Calculated properties

HSE06 hybrid DFT run on SrAuNiZn (R3m) finished: calculated band gap = 0.00 eV